Si(100)-(2×1), with one H on each dimer atom, band of the antisymmetric Hf-Cl stretch of Cl bonded to Hf (2 modes per cell) at the reacting site after the step Si-H* + HfCl4 → Si-HfCl3* + HCl, 1.2 nm² cell
functional: r2SCAN+rVV10
remark: the product may have lower forms
harmonic wavenumber (intensity-weighted mean): 395 cm-1

amorphous SiO2 surface with 4.1 OH groups per nm², band of the skeletal bend at CH bonded to two C (the 2nd highest in wavenumber of 3 such; one mode per cell) at the reacting site after the step O-H* + SiPh(OMe)3 → O-SiPh(OMe)2* + MeOH, in-plane cell area of 1.5 nm²
functional: rev-vdW-DF2
remark: such values missed their lab check in r2SCAN+rVV10; one small patch, and a learned potential made the glass; the product may have lower forms
harmonic wavenumber: 611 cm-1